GaAlMg$_{3}$Se$_{6}$ (R3m) (+3% uniaxial strain along [1-100]) was studied in PET-OMAD-S+D3(BJ) (machine-learned potential), where its energy difference ΔE with respect to the unstrained lattice equals 2.791 meV per atom and its uniaxial stress (tension positive) equals 1.315 GPa.
Within DFT-PBEsol, orthorhombic BeSiN$_{2}$ (+1.6% biaxial strain in the (001) plane, other dimensions held) is found to have an energy difference ΔE with respect to the unstrained lattice of 7.770 meV per atom and an avg. in-plane stress (+ = tension) of 9.001 GPa.